formula, space group, method, result
BiSCl, "Pnma, No. 62", r2SCAN + spin-orbit coupling, valence spin splitting 0.00 meV; valence spin splitting coefficient α 0.00 eV Å; conduction spin splitting 0.00 meV; conduction spin splitting coefficient α 0.00 eV Å
RaK₂F₄, "I4₁/amd, No. 141", r2SCAN + spin-orbit coupling, valence spin splitting 0.00 meV; valence spin splitting coefficient α 0.00 eV Å; conduction spin splitting 0.00 meV; conduction spin splitting coefficient α 0.00 eV Å
Mo₄Li₂O₁₃, "P1̄, No. 2", r2SCAN + spin-orbit coupling, valence spin splitting 0.00 meV; valence spin splitting coefficient α 0.00 eV Å; conduction spin splitting 0.00 meV; conduction spin splitting coefficient α 0.00 eV Å
FeLuH₅, "Cmcm, No. 63", r2SCAN + spin-orbit coupling, valence spin splitting 0.00 meV; valence spin splitting coefficient α 0.00 eV Å; conduction spin splitting 0.00 meV; conduction spin splitting coefficient α 0.00 eV Å
anhydrite (CaSO4), Cmcm, r2SCAN + spin-orbit coupling, valence spin splitting 0.00 meV; valence spin splitting coefficient α 0.00 eV Å; conduction spin splitting 0.00 meV; conduction spin splitting coefficient α 0.00 eV Å
Ca3Bi2Te6, R-3m, r2SCAN + spin-orbit coupling, valence spin splitting 0.00 meV; valence spin splitting coefficient α 0.00 eV Å; conduction spin splitting 0.00 meV; conduction spin splitting coefficient α 0.00 eV Å
AcRb₂SbTe₄, "P2/m, No. 10", r2SCAN + spin-orbit coupling, valence spin splitting 0.00 meV; valence spin splitting coefficient α 0.00 eV Å; conduction spin splitting 0.00 meV; conduction spin splitting coefficient α 0.00 eV Å
BaTe3S6, Cmc21, r2SCAN + spin-orbit coupling, valence spin splitting 34 meV; conduction spin splitting 160 meV